First-principles data

[DFT (r2SCAN)] baddeleyite (ZrO2), La incorporated on the Zr sublattice, q = -1 (remark: such values missed their lab check): initial-state O 1s BE shift vs. pristine bulk (one atom, 2.2 Å from defect center) = -0.39 eV, initial-state ΔE_B(O 1s), defective minus perfect crystal, for a single atom 2.3 Å from the defect centre (lower signed value of 2 site types there) = -0.52 eV, O 1s BE(defective) − BE(pristine), initial state only, single atom, higher-valued of 2 kinds of site at 2.3 Å from the defect centre = -0.33 eV, mean O 1s BE shift vs. defect-free bulk in the initial-state approximation (3 atoms 2.4 Å from the defect centre, lower-valued of 2 groups at this distance) = -0.41 eV, O 1s BE(defective) − BE(pristine), initial state only, single atom, higher-valued of 2 kinds of site at 2.4 Å from the defect centre = -0.26 eV, initial-state O 1s BE shift vs. pristine bulk (one atom, 3.6 Å from defect center) = -0.09 eV